Computed values

TiN on 1.8 nm HfO2 and 0.4 nm SiO2, oxygen plane with 3 N, contact plane with 2 Pt and 2 Ru by VASP (PBE) => V$_{th}$ 0.790 V, log10 of the gate leakage current density -5.87 A/cm², channel sheet density N$_s$ 0.0435 10¹²/cm², effective work function 4.98 eV
high-k/metal gate stack of MoC over 1.8 nm HfO$_2$ over 0.7 nm SiO$_2$ with 3 N incorporated in the oxygen plane and 4 Al in the contact plane by our DFT code (PBE) => V$_{th}$ -0.562 V, log10 of the gate leakage current density -0.243 A/cm², effective work function 3.64 eV, work per unit area to separate the interface into two free surfaces 6.02 J/m²
NbN/HfO$_2$/SiO$_2$ structure (t_HfO$_2$ = 1.8 nm, t_SiO$_2$ = 1 nm) whose cap, oxygen and second planes respectively contain 1 Sr, 3 N and 2 vacancies by drift-diffusion with the PBEsol/HSE06 barrier => V$_{th}$ 0.491 V
HfN on 2.2 nm HfO2 and 0.5 nm SiO2, oxygen plane with 2 C and 1 N, second plane with 3 C and 1 vacant by drift-diffusion with the PBEsol/HSE06 barrier => V$_{th}$ -0.118 V, channel sheet density N$_s$ 14.7 10¹²/cm²
WC gate on 2.6 nm of HfO$_2$ over 0.7 nm of interfacial SiO$_2$ (1 Sc in the atomic plane of the cap) by our DFT code (PBE) => V$_{th}$ -0.0998 V, log10 of the gate leakage current density -5.48 A/cm², channel sheet density N$_s$ 11.2 10¹²/cm², effective work function 4.12 eV, work per unit area to separate the interface into two free surfaces 2.86 J/m²
high-k/metal gate stack of TaC over 1.4 nm HfO$_2$ over 0.5 nm SiO$_2$ with 3 N incorporated in the oxygen plane and 3 Ru in the contact plane by our DFT code (PBE) => V$_{th}$ 0.295 V, channel sheet density N$_s$ 8.09 10¹²/cm², effective work function 4.48 eV, work per unit area to separate the interface into two free surfaces 5.43 J/m²
ZrN/2.3 nm HfO$_2$/0.7 nm SiO$_2$ gate stack (cap plane: 2 Al + 1 Zr, O-plane vacancies: 3, contact-plane vacancies: 4, 2nd plane: 3 O) by our DFT code (LDA) => V$_{th}$ 0.0989 V, log10 of the gate leakage current density -5.19 A/cm², effective work function 4.31 eV, work per unit area to separate the interface into two free surfaces 6.33 J/m²
TiC on 1.8 nm HfO2 and 0.77 nm SiO2, oxygen plane with 1 N, contact plane with 4 Hf by drift-diffusion with the PBEsol barrier (HSE06 oxide band edges) => V$_{th}$ -0.381 V, channel sheet density N$_s$ 16.7 10¹²/cm²